Si$_{2}$H$_{6}$* dissociation to SiH$_{3}$SiH$_{2}$* + H* over I-precovered (5.9 nm⁻²), Si-terminated C54-TiSi$_{2}$(111), 1.36 nm² cell / rev-vdW-DF2 (remark: this method missed its lab check on clean surfaces' barriers; the layer has a lower arrangement that the search missed; the surface itself rearranges; the layer rearranges into a higher form than its reference, and a lower one may exist) / E$_{a}$ from the adsorbed reactant 0.62 eV
α-quartz silica, aluminum-tin pair (Al$_{\mathrm{Si}}$–Sn$_{\mathrm{Si}}$), charge +1, spin 1, about C1 symmetry, nucleus: O with 1 Al at 1.81 Å and 1 Sn at 2.05 Å, with the most spin / r2SCAN on HSE06 geometries (remark: HSE06, which gave the structure, may spread the hole too far) / ¹⁷O C$_{Q}$ -11.9 MHz / Voronoi spin population of the atom 0.780 electrons
bare (100) face of TiN, O atom (bonded to C and Si, and to Ti of the surface; O-C 1.42 Å, O-Si 1.71 Å, O-surface Ti 2.27 Å) of intact adsorbed Si(nPr)(OMe)3, coverage 0.56 per nm² / PBEsol ΔSCF on r2SCAN+rVV10 geometries (remark: not checked against measurements; the hole is probably overscreened in this small cell) / core-level O 1s binding-energy shift (relative to O bonded to C and Si in gaseous Si(nPr)(OMe)3, after adding the adsorbate-free surface's work function) -1.47 eV
protonolysis of SiF(CH$_{3}$)$_{2}$(N(CH$_{3}$)$_{2}$) by HF in the gas phase, yielding SiF$_{2}$(CH$_{3}$)(N(CH$_{3}$)$_{2}$) and CH$_{4}$ / CCSD(T)//ωB97X-D3(BJ) / reaction enthalpy ΔH$_{r}$ (298 K) -157.0 kJ/mol
AlN:Be,Ti (12.5 and 12.5 cat%, respectively), layered hexagonal structure with the layers fixed flat, stress-free, one quasi-random Al36Be6Ti6N48 cell / r2SCAN+rVV10 / effective CN of Al 4.5 / average bond length l$_{av}$ of Al 1.936 Å / effective CN of Ti 4.6 / average bond length l$_{av}$ of Ti 1.956 Å / effective CN of Be 3.7 / average bond length l$_{av}$ of Be 1.848 Å
germanium, gallium-vacancy complex (Ga$_{\mathrm{Ge}}$–Vac$_{\mathrm{Ge}}$), at the measured lattice, charge 0, spin 1/2, about Cs symmetry, nucleus: Ge with 4 Ge at 2.45 to 2.46 Å, 6.29 Å from the atom with the most spin, mean of 2 alike / HSE06 (remark: sensitive to the k-mesh; rough, as it's sensitive to the k-mesh; the isotropic part lacks core polarization) / isotropic component of the germanium-73 hyperfine tensor -7.42 MHz / uniaxial part (A∥ − A$_{iso}$)/2 of the Ge-73 hyperfine tensor -0.92 MHz
paratellurite (tellurium dioxide), vanadium substitutional on tellurium / DD-RSH-CAM / shortest V–O bond length, q = +1 1.60 Å / distance of the V atom from the lattice site, charge +1 0.33 Å / shortest V–O bond length, q = 0 1.70 Å / distance of the V atom from the lattice site, charge 0 0.41 Å / shortest V–O bond length, q = -1 1.83 Å / distance of the V atom from the lattice site, charge -1 0.22 Å
the gas-phase oxidative addition RhH(CO)3 + SiHCl3 → RhH2(SiCl3)(CO)3 / PBE0-D3(BJ)//ωB97X-D3(BJ) (remark: the same calculation in ωB97M-V missed its lab check on activation energies) / 298 K activation enthalpy for the singlet channel measured from the separated-reactant asymptote -17.7 kJ/mol
θ-alumina, vacancy-hydrogen pair (Vac$_{\mathrm{Al}}$–H$_{\mathrm{i}}$), charge +1, spin 3/2, on the Al site with 4 O at a mean 1.77 Å, about Cs symmetry, nucleus: O with 2 Al at 1.91 Å, with the most spin / PBEsol on HSE06 geometries / ¹⁷O A$_{iso}$ -10.7 MHz / electron–nuclear dipolar coupling constant T for ¹⁷O (A∥ = A$_{iso}$ + 2T) -35.4 MHz / ¹⁷O C$_{Q}$ -12.0 MHz / Voronoi spin population of the atom 0.793 electrons
tetragonal (P42/nmc) ZrO2 with Al on 6.25% of the cation sites and Cl on 3.12% of the anion sites, stress-free, one quasi-random Zr30Al2O62Cl2 cell / r2SCAN+rVV10 / effective CN of Al 4.0 / average bond length l$_{av}$ of Al 1.809 Å / effective CN of Zr 6.3 / average bond length l$_{av}$ of Zr 2.144 Å / effective CN of O 3.0 / average bond length l$_{av}$ of O 2.111 Å
amorphous ternary oxide containing indium and gallium in a mole ratio of 2 to 1, In atom (bonded to 6 O at 2.08 to 2.41 Å), defect-free, quenched sample 7 / HSE06 on r2SCAN geometries (remark: such values missed their lab check, which had only other elements; a learned potential made the glass) / C_Q(¹¹⁵In) -235 MHz
gas-phase ligand transfer Nb(N(CH$_{3}$)$_{2}$)5 + BH$_{3}$ -> NbH(N(CH$_{3}$)$_{2}$)4 + BH$_{2}$N(CH$_{3}$)$_{2}$ / ωB97X-D3(BJ) / bond length r(Nb–N) (reactant 1, reacting bond) 2.03 Å / BO_Mayer(Nb–N) of the reacting bond in reactant 1 0.93 / atomic charge of Nb in the first reactant from Hirshfeld population analysis 0.85 e / second reactant's reacting B–H bond length 1.20 Å / Mayer bond order of the reacting B-H bond in the second reactant 0.98 / Hirshfeld charge of the boron atom in the second reactant 0.18 e